Calculated properties

a Si dangling bond back-bonded to three C atoms near the interface of SiO2 on the polar (0001) and (000-1) faces of 4H-SiC (0.8 Å into the 4H-SiC from interface 1, the Si face, (0001), of 4H-SiC against SiO2, total charge 0, reaction: Si-H + HF → Si-F + H2) was studied in r2SCAN+rVV10 (remark: one path at one site in one model; not checked against measurements), where its Ea,fwd equals 1.33 eV, its Ea,rev equals 1.96 eV and its reaction energy equals -0.62 eV.

Within HISS, a Si DB with three O nearest neighbours near the Si(001)/SiO2 interface (model #4) (3.3 Å into the amorphous SiO2 from interface 1, total charge 0, reaction: Si• + H2 → Si-H + H) (remark: one path at one site in one model; the same calculation in HSE06 missed its lab check) is found to have an Ea,fwd of 0.52 eV.

an unsaturated bond on a Ga atom bonded to three N atoms, close to the interface of Si3N4 on the polar faces of GaN (0.6 Å into the GaN from interface 1, the Ga face, (0001), of GaN against Si3N4, total charge 0, reaction: Ga-H + HF → Ga-F + H2) was studied in HISS (remark: one path at one site in one model; the start is hardly a minimum; not checked against measurements), where its Ea,fwd equals 0.03 eV and its reaction energy equals -0.93 eV.

Within r2SCAN, oxygen vacancy near the a-SiO2/a-InGaZnO4 interface (5.5 Å into the amorphous SiO2 from interface 1, total charge +1, reaction: among the atoms of Si-H-Si, a step that breaks O-Si and Si-H and forms In-O, O-H and Si-Si) (remark: one path at one site in one model; a more direct path may be much lower; not checked against measurements) is found to have an Ea,fwd of 5.15 eV and an Ea,rev of 3.62 eV.